First-principles data

formula	space group	method	formation energy [eV per atom]
Ti₇C₆	R-3	r²SCAN	-1.0